| Crystal | Symmetry | Theory | Volumetric mass density [g/cc] | E_hull (compound itself excluded from the hull) [meV per atom] | Atomization energy per atom [eV/atom] |
|---|---|---|---|---|---|
| PbICl | Pnma | r2SCAN+rVV10 | 6.79 | -6 | 3.06 |